Simulation summary

Fe2K6O5 (Cm, #8), neutral V_O (site 3 of 3), 26-atom supercell, referenced to the pure elements / DFT-HSE06 / formation energy 4.75 eV
Nb2Cr3Al (R-3m), neutral Nb vacancy, 24-atom cell, from the pure elements / DFT-HSE06 (remark: doubtful: it includes the strain energy of another functional's geometry) / formation energy 5.32 eV
Nb2Ta6Sc (Immm, #71) / DFT-PBEsol / density of states within about 0.4 eV of the Fermi level 1.364 states/eV per atom / energy of mixing from ScNb8 and ScTa8 in the I4/mmm structure 4.717 meV/atom
In2STe2 (Imm2, #44) / DFT-r2SCAN / formation energy -0.53 eV/atom
TlSrO2Br (P21/m, #11), (010) face, film thickness 6.5 Å / DFT-r2SCAN / ionization energy 5.56 eV
Bi5Ba (Immm, #71), (100) face, film thickness 10.1 Å / WC (remark: doubtful: it includes the strain energy of another functional's geometry) / surface energy 0.42 J/m2
TaNb4TiC6 (P1, #1), neutral V_C (next to 4 Nb and 2 Ti), simulation box of 36 atoms / DFT-r2SCAN / density of states within about 0.4 eV of the Fermi level 0.323 states/eV per atom
Ni7Rh3 (C2/m, #12) / DFT-r2SCAN / density of states within about 0.2 eV of the Fermi level 1.095 states/eV per atom / spin polarisation near the Fermi level -65.90 % / largest spin moment on one atom 0.935 μB
Y3RhNi (P21/m) / PET-OMat-S (machine-learned potential) / volume 23.1 Å³/atom
VMoC (P3m1) / DFT-HSE06 / density of states within about 0.2 eV of the Fermi level 0.384 states/eV per atom / mean Fermi velocity 5.933 10⁵ m/s
NiPdPtCo (I-4m2, #119), (100) face, film thickness 3.8 Å / vdW-DF-cx / density of states within about 0.2 eV of the Fermi level 1.579 states/eV per atom / spin polarisation near the Fermi level -74.31 % / largest spin moment on one atom 1.958 μB
MoCs2OBr5 (I4mm, #107), (100) face, film thickness 11.2 Å / DFT-r2SCAN / ionization energy 5.91 eV
NbTaTi2N4 (I4/mmm, #139), C_N (next to 1 Nb, 1 Ta and 4 Ti), 1 out of 20 / r2SCAN+SOC (remark: doubtful: it includes the strain energy of another functional's geometry) / substitution energy 1.03 eV
AuLaSi (P-6m2, #187) / DFT-r2SCAN / density of states within about 0.4 eV of the Fermi level 0.570 states/eV per atom
PtAgF6 (P-31c) / DFT-PBEsol / bulk modulus 30 GPa
RhKSe2 (P-3m1, #164), (10-10) face, film thickness 9.9 Å / DFT-HSE06 / surface energy 0.49 J/m2
TaNb2Mo5 (I4/mmm), (100) surface, 9.0 Å film / DFT (LDA) / work function 4.34 eV
Ga5InP6 (P2, #3), neutral V_Ga (site 1 of 3), simulation box of 24 atoms / DFT-HSE06 / computed widest gap near the Fermi level 1.671 eV / computed gap between filled and empty levels 0.000 eV
Tl2HgSiTe4 (I-42m), neutral Hg vacancy, 32-atom cell / DFT (LDA) (remark: doubtful: the moment doesn't fit the electron count, so bands are partly filled on this k-mesh) / net spin moment of the cell 1.037 μB / largest spin moment on one atom 0.194 μB
W3Nb2Si3C8 (P3m1, #156), Ga_Si (site 1 of 3), 8.33% Ga substitution / r2SCAN+D3(BJ) / density of states within about 0.4 eV of the Fermi level 0.413 states/eV per atom
NiPtFe4 (Pmmm, #47) / DFT-r2SCAN (remark: doubtful: it relaxed to a cell whose proportions differ from the given one's by over 8%) / bulk modulus 193 GPa
Co5Si (P4/mmm, #123) / DFT-PBEsol / formation energy -0.17 eV/atom
hexagonal vanadium disilicide / optB86b-vdW (remark: doubtful: it includes the strain energy of another functional's geometry) / formation energy -0.47 eV/atom; vs expt.: formation enthalpy = -0.4339 eV/atom (hexagonal)
FePTe (P21/c, #14), neutral Te_Fe, simulation box of 36 atoms / DFT-HSE06 / computed widest gap near the Fermi level 0.649 eV / computed gap between filled and empty levels 0.245 eV